crystal  space group  method  result
LiWO2  C2/c  r2SCAN+U  maximum on-site magnetic moment 1.29 Bohr magnetons; spontaneous magnetization 0.00 T
FeNi3B2  Fmm2  revTPSS  maximum on-site magnetic moment 1.87 Bohr magnetons; spontaneous magnetization 0.00 T; magnitude of the spin polarisation of the Fermi-level density of states 0.00 %; energetic preference for ferromagnetism over the lowest-lying alternative ordering -21 meV per magnetic atom
Ti4Os3  R-3  r²SCAN  maximum on-site magnetic moment 1.11 Bohr magnetons; spontaneous magnetization 0.00 T; magnitude of the spin polarisation of the Fermi-level density of states 0.00 %; energetic preference for ferromagnetism over the lowest-lying alternative ordering -7 meV per magnetic atom
Mg2Ni4Cr3Mo3O24  Amm2  r²SCAN  maximum on-site magnetic moment 1.60 Bohr magnetons; spontaneous magnetization 0.00 T; energetic preference for ferromagnetism over the lowest-lying alternative ordering -14 meV per magnetic atom